Calculations on a (110)-oriented surface of cubic Al2CoFe (Fm-3m, cubic) (10.0 Å thick) with EAM (force field) yield a surface energy per unit area of 1.3 J m⁻².
With r2SCAN+D3(BJ), we obtain for YB2C2 (I4/mcm) a density of states within about 0.2 eV of the Fermi energy of 0.159 states/eV per atom.
Calculations on a (010)-oriented surface of monoclinic PtNiLa2O6 (P21/c, monoclinic) (8.5 Å thick) with r²SCAN yield a mean NN distance of 2.031 Å, an extent of the slab's atomic coordinates along the surface normal of 7.781 Å and a minimum interatomic distance of 1.831 Å.
Calculations on the (11-20) surface of YScCTe (P63mc) (3.7 Å film) with GAM yield an E_vac − E_CBM of 2.7 eV.
Calculations on a (010)-oriented surface of monoclinic Al2GaCa2 (C2/m, monoclinic) (4.5 Å thick) with LDA yield a density of states within about 0.2 eV of the Fermi energy of 0.597 states/eV per atom.
Calculations on the (11-20) surface of Y2LuScO6 (P-6m2) (3.6 Å film) with HSE06 yield a surface energy per unit area of 1.1 J m⁻².
Calculations on hexagonal PdNbSi (P-62m, hexagonal) with GGA-PBEsol yield a wavenumber of the lowest-lying optical phonon at the Brillouin zone centre (negative if imaginary) of 121.4 1/cm.
Calculations on a Va_{N}^× center (site 1 of 4) in trigonal ordered Ta0.25Nb1.75N (P3m1, trigonal) (48-atom supercell) with HISS yield a density of states within about 0.4 eV of the Fermi energy of 0.389 states/eV per atom.
With PBEsol+DMFT, we obtain for a (110)-oriented surface of tetragonal CoRh4 (I4/m, tetragonal) (8.3 Å thick) a max. long-lived d moment (PM state) of 1.214 Bohr magnetons, a largest instantaneous d-shell moment m_inst of 1.824 Bohr magnetons and a ratio of the quasiparticle effective mass to the band mass of 1.901.
With r²SCAN, we obtain for a (110)-oriented surface of tetragonal Zn4Ni5Ir (P4/mmm, tetragonal) (3.7 Å thick) a density of states within about 0.2 eV of the Fermi energy of 0.835 states/eV per atom.
With GGA-PBEsol, we obtain for a (100)-oriented surface of tetragonal gadolinium ditelluride (P4/nmm, tetragonal) (6.6 Å thick) a magnetic moment per atom of 2.3 μ_B/atom.
Calculations on monoclinic ZrTl4Te4 (C2/m, monoclinic) with HSE06 yield an enthalpy of formation of -0.6 eV/atom.